Simulation summary

Crystal	Space group	Theory	Remark	Result
ordered Hf0.2Ti0.8O2	P-42_1m	r2SCAN	-	calculated bandgap energy 2.38 eV
MoCuCsS4	I-4	HSE06	-	calculated Eg (direct) 2.56 eV; calculated band gap with SOC 2.17 eV
MgBaPF(103) surface	P4/nmm	r2SCAN	-	specific surface energy 0.70 J/m2
Sn3InRh4	R3	r2SCAN	-	bulk modulus B0 160 GPa
TiSb2	Pnnm	r2SCAN+rVV10	-	net magnetic moment μ 0.00 μB per atom
ZrLi2N2	P-3m1	r2SCAN	-	calculated bandgap energy 2.13 eV
Ti3HfC3N(01-18) surface	R3m	RPBE	on the second side of (01−18), N next to Hf, H to C	RPBE dissociative adsorption energy of NH3 (adjacent fragments) -0.57 eV
Co16BeAl15	Cmmm	r2SCAN	-	bulk modulus B0 172 GPa
ZnLa5BaS5	P4/nmm	r2SCAN	-	theoretical density 5.34 g cm⁻³; energy relative to competing phases 55 meV per atom; E_coh per atom 5.19 eV per atom; Fermi-level density of states 0.39 per eV per atom
Heusler ZnNi2Ge	-	PBEsol	-	calculated bandgap energy 0.00 eV
W2SiB2	Pmmn	r2SCAN	-	E_f -0.21 eV per atom
HfAgCsTeSe2	Cmcm	HSE06	-	calculated bandgap energy 0.55 eV